Simulation summary

[optB88-vdW//r2SCAN+rVV10] amorphous SiO2 with 4.1 OH/nm², reaction O-[C4H12NSi]* + Hf(NO3)4 → O-Hf(NO3)3* + [C4H12NSi]NO3 at a full inhibitor layer of bis(dimethylamino)dimethylsilane (bound by SiMe2(NMe2)2 + H* → SiC4H12N* + C2H7N; 2.1 per nm²), less one molecule per cell,, 1.45 nm² of surface per supercell (remark: not checked against measurements; one patch of a glass that a learned potential made; the reference layer relaxed to a lower form; the slab has a lower form): ETS relative to the separated reactants = 0.89 eV, activation barrier from the adsorbed state = 1.99 eV, ΔE, separated reactants → adsorbed products = -0.32 eV, reaction energy including product desorption, relative to the separated reactants = 0.96 eV